Simulation summary

1. BiIrP (space group P2$_1$/c): r2SCAN enthalpy of formation -0.4 eV/atom